With r²SCAN+rVV10, we obtain for an N atom (bonded to C and W; one of 2 alike) of intact adsorbed W(NtBu)2(NMe2)2 on hydroxylated (-111) surface of monoclinic HfO2 with 2.3 terminal and 2.3 bridging OH groups per nm² (adsorbate coverage of 0.57 per nm²) (remark: at best metastable, as a reacted form is lower) a nitrogen–carbon bond length of 1.44 Å, a nitrogen–tungsten bond length of 1.74 Å and a perpendicular height above the outermost heavy atom of the adsorbate-free substrate of 2.0 Å.

Calculations on an N atom (in a molecule with no bond to the surface; bonded to 2 C and Si; accepting an H bond from O; one of 3 alike) of intact adsorbed SiH(NMe2)3 on surface-hydroxylated (0001) α-Al2O3 (areal density of bridging OH = 15.3 nm⁻²) (adsorbate coverage of 0.73 per nm²) with r²SCAN+rVV10 yield a nitrogen–carbon bond length of 1.46 Å, a nitrogen–silicon bond length of 1.74 Å, a H-bond distance as acceptor, measured to the H on the donor O of 2.11 Å and a perpendicular height above the outermost heavy atom of the adsorbate-free substrate of 3.0 Å.

Calculations on an N atom (in C11H25HfN3; bonded to 2 C and Hf) of reacted HfCp(NMe2)3 (turned into C11H25HfN3 (with H2 from the slab, on O)) on hydroxylated β-Ga2O3(010), with 5.8 terminal OH and 5.8 bridging OH per nm² (coverage 0.73 per nm²) with r²SCAN+rVV10 (remark: other products may be lower) yield a nitrogen–carbon bond length of 1.45 Å, a nitrogen–hafnium bond length of 2.08 Å and a perpendicular height above the outermost heavy atom of the adsorbate-free substrate of 3.2 Å.

Calculations on an N atom (bonded to 2 C, and to Ti of the surface) of intact adsorbed pyridine on pristine anatase TiO2(101) (adsorbate coverage of 0.86 per nm²) with r²SCAN+rVV10 yield a nitrogen–carbon bond length of 1.34 Å, a N–Ti(surf) bond length of 2.27 Å and a perpendicular height above the outermost heavy atom of the adsorbate-free substrate of 1.5 Å.

With r²SCAN+rVV10, we obtain for an N atom (in C6H18N3V; bonded to 2 C and V; one of 3 alike) of the adsorbed product of the step O-H* + V(NMe2)4 → O-V(NMe2)3* + HNMe2 on low-cristobalite SiO2 (101) facet terminated by single silanols at 4.9/nm² (adsorbate coverage of 0.61 per nm²) (remark: the product may have lower forms) a nitrogen–carbon bond length of 1.45 Å, a nitrogen–vanadium bond length of 1.84 Å and a perpendicular height above the outermost heavy atom of the adsorbate-free substrate of 2.4 Å.